* clean ruthenium (0001) surface, RuO4 adsorbed on a full inhibitor layer of HCOOH (bound by HCOOH → CHO2* + ½ H2; 7.6 per nm²), less one molecule per cell,, 1.57 nm² cell: r2SCAN+rVV10 (remark: the inhibitors move aside, over an unknown barrier) minimum interatomic distance between O of the adsorbed molecule and Ru of the substrate surface 1.93 angstrom, elevation of the precursor's Ru above the highest non-hydrogen atom of the undisturbed layer 0.7 angstrom, total Bader charge of the adsorbed molecule -1.04 e